Within PBEsol, LaAlO3 (space group Pm-3m, cubic) (lattice parameters set to LaTiO3 values) is found to have a lowest zone-center optical phonon frequency (negative if imaginary) of 34.32 cm^-1.
Within SevenNet-l3i5 (machine-learned potential), CaPt2Al (space group P4/mmm, tetragonal) is found to have a lowest zone-center optical phonon frequency (negative if imaginary) of 73.13 cm^-1.